* LaSiGeTaO<sub>8</sub> in I-4m2, No. 119, +1.5% biaxial strain parallel to (100), zero out-of-plane strain: AM05 (remark: doubtful) mean electron effective mass 2.13 electron masses
* Rh<sub>2</sub>O<sub>3</sub> in R-3c, No. 167, +1.6% biaxial strain parallel to (0001), zero out-of-plane strain: r²SCAN mean electron effective mass 2.33 electron masses
* CsCuCl<sub>3</sub> in C222<sub>1</sub>, No. 20, +1% biaxial strain parallel to (001), zero out-of-plane strain: PBEsol (remark: doubtful) mean electron effective mass 3.96 electron masses
* Li2SrMgP2O8 in P-3: revPBE+D3(BJ) mean electron effective mass 0.49 electron masses
* BaSrTi2O6 in R3m, -1.6% biaxial strain in the (0001) plane: PBE mean electron effective mass 0.95 electron masses
* ordered Sn<sub>0.5</sub>Ge<sub>0.5</sub>S in Pmn2<sub>1</sub>, No. 31, +1.5% shear deformation between [001] and [010]: rev-vdW-DF2 (remark: doubtful: the k-points may have missed a band edge, or a crossing of bands) mean electron effective mass 0.25 electron masses
* ordered Ge<sub>0.25</sub>Si<sub>0.75</sub>O<sub>2</sub> in C2/m, No. 12, (001)-plane biaxial strain: +1%: PBE+D3(BJ) mean electron effective mass 0.42 electron masses
* WSO6 in P4mm: PBE (remark: doubtful) mean electron effective mass 0.57 electron masses
* In<sub>5</sub>AlP<sub>6</sub> in Pm, No. 6: mBJ mean electron effective mass 0.13 electron masses
* As<sub>2</sub>S<sub>3</sub> in C2/m, No. 12, at the lattice parameters of As<sub>2</sub>Se<sub>3</sub>: PBE+D3(BJ) (remark: doubtful) mean electron effective mass 0.20 electron masses
* ordered Mg<sub>0.2</sub>Zn<sub>0.8</sub>O in I-4m2, No. 119: LAK mean electron effective mass 0.25 electron masses
* GaVO<sub>4</sub> in Cmmm, No. 65: LDA (VWN) mean electron effective mass 0.67 electron masses
* K2TaNbO6 in R3m, +1.5% biaxial strain in the (0001) plane: r²SCAN mean electron effective mass 0.81 electron masses
* ordered Hf<sub>0.5</sub>Zr<sub>0.5</sub>O<sub>2</sub> in R-3m, No. 166, under 6 GPa pressure: AM05 mean electron effective mass 0.80 electron masses
* SrGeMoO<sub>6</sub> in P312, No. 149, (11-20)-plane biaxial strain: -1.5%: PBE mean electron effective mass 0.81 electron masses
* HfSSe, 2D sheet: PBEsol mean electron effective mass 0.35 electron masses
* YAlO3 in R32: PBEsol mean electron effective mass 0.48 electron masses
* ordered WS<sub>1.25</sub>Se<sub>0.75</sub> in Pm, No. 6, (001)-plane biaxial strain: +2%: PBE+D3(BJ) mean electron effective mass 0.48 electron masses
* LuY<sub>2</sub>O<sub>4</sub>Cl in P4/mmm, No. 123: PBE mean electron effective mass 0.52 electron masses
* ordered Hf<sub>0.25</sub>Ti<sub>0.75</sub>O<sub>2</sub> in Cmmm, No. 65, (100)-plane biaxial strain: -1.5%: GLLB-SC mean electron effective mass 1.03 electron masses
* spinel CdIn<sub>2</sub>O<sub>4</sub> in Fd-3m, No. 227: r²SCAN mean electron effective mass 0.19 electron masses
* MoS<sub>2</sub>, 2D sheet: PBEsol mean electron effective mass 0.44 electron masses
* SnS2, sheet, +4% biaxial strain in its plane: PBE+D3 mean electron effective mass 0.39 electron masses
* ordered Sn<sub>1.5</sub>Ge<sub>0.5</sub>SiN<sub>4</sub> in C2, No. 5, +0.8% [010] uniaxial strain: WC mean electron effective mass 0.19 electron masses
* ordered ZnTe<sub>0.5</sub>S<sub>0.25</sub>Se<sub>0.25</sub> in Amm2, No. 38, under 6 GPa pressure: TASK mean electron effective mass 0.25 electron masses
* ScGa2AlO6 in R3: r²SCAN mean electron effective mass 0.40 electron masses
* Ge<sub>2</sub>SiN<sub>4</sub> in Pm, No. 6, -1% [010] uniaxial strain: PBE+D3(BJ) mean electron effective mass 0.36 electron masses
* LiBiO<sub>3</sub> in R-3, No. 148: mBJ mean electron effective mass 0.55 electron masses
* ordered MoSe<sub>0.25</sub>Te<sub>1.75</sub> in P3m1, No. 156, +1.5% biaxial strain parallel to (0001), zero out-of-plane strain: rev-vdW-DF2 (remark: doubtful: the gap is so narrow that the bands may be inverted) mean electron effective mass 0.76 electron masses
* TlO<sub>4</sub>I in F-43m, No. 216: PBEsol mean electron effective mass 1.37 electron masses
* ZrSi5N8 in I-4: GLLB-SC mean electron effective mass 0.43 electron masses
* AlBNP in P3m1, No. 156: PBE (remark: doubtful) mean electron effective mass 0.27 electron masses